Calculated properties

| Crystal | Symmetry | System | Theory | Formation enthalpy [eV per atom] | measured |
|---|---|---|---|---|---|
| BeF₈Pb₃ | R3 | - | r2SCAN+rVV10 | -2.7 | - |
| K2PdH2 | Fdd2 | - | DFT (r2SCAN) | -0.3 | - |
| PbHgSb2Te4 | R-3m | - | r2SCAN+rVV10 | -0.2 | - |
| F₆K₂NaSc | I4/m | - | DFT (r2SCAN) | -3.6 | - |
| BrIPb | Pnma | - | rev-vdW-DF2 | -0.8 | - |
| AsBeNa | P6₃/mmc | - | DFT (r2SCAN) | -0.5 | - |
| AgIr₂S₄ | Fd3̄m | - | DFT (r2SCAN) | -0.4 | - |
| LaLuN₆W₂ | Pc | - | r2SCAN+rVV10 | -1.2 | - |
| CuGa₅O₁₂Ti₂ | Pbam | - | DFT (r2SCAN) | -2.3 | - |
| BrH₃I₂Sr₃ | P4/nmm | - | r2SCAN+rVV10 | -1.5 | - |
| ILa₃P₂ | P3̄m1 | - | r2SCAN+rVV10 | -1.7 | - |
| CsSb₂Zn | P2₁/c | - | DFT (r2SCAN) | -0.4 | - |
| C₂N₄Zr | C2/m | - | r2SCAN+rVV10 | -0.5 | - |
| O₆ScSr₂Ta | I4/m | - | DFT (r2SCAN) | -3.5 | - |
| IrNiO₆Sr₂ | C2/m | - | r2SCAN+U | -2.0 | - |
| FeZr₃ | C2/m | - | DFT (r2SCAN) | 0.0 | - |
| O₃Sb₂ | Ama2 | - | r2SCAN+rVV10 | -1.4 | Sb4O6 (senarmontite, Fd-3m): formation enthalpy = -344.3 kcal/mol (298 K) |
| Be₄PdZn | P6₃mc | - | DFT (r2SCAN) | -0.3 | - |
| ordered MgNiGa₁.₅Al₀.₅ | Cm | - | DFT (r2SCAN) | -0.3 | - |
| As₄BaCd₄Na | P2/m | - | DFT (r2SCAN) | -0.5 | - |
| Be₂PtSe₃ | P4₂/mmc | - | DFT (r2SCAN) | -0.7 | - |
| CaIn₃ | P6₃/mmc | spin polarization neglected | DFT (r2SCAN) | -0.4 | - |
| AsGeNb | P4/nmm | - | r2SCAN+rVV10 | -0.5 | - |
| Se₄SnTa₂ | R3̄m | - | r2SCAN+rVV10 | -0.8 | - |
| ZrNiAl | P-62m | - | DFT (LDA) | -0.7 | - |
| FH₅O₂ | P2₁ | - | r2SCAN+rVV10 | -1.2 | - |
| GeHg₂S₂Se₂ | C2 | - | DFT (r2SCAN) | -0.3 | - |
| O₂Te | P4̄2₁m | - | DFT (r2SCAN) | -1.1 | O2Te (P41212): formation enthalpy = -77.1 kcal/mol (298 K) |
| N₄WZn₃ | I4̄2m | - | DFT (r2SCAN) | -0.4 | - |
| RbSc₃Te₅ | C2/m | spin polarization neglected | r2SCAN+rVV10 | -1.5 | - |
| F₆SbTl | R3̄ | - | DFT (r2SCAN) | -2.5 | - |
| inverse spinel Zn2SnO4 | Imma | - | DFT (r2SCAN) | -1.7 | - |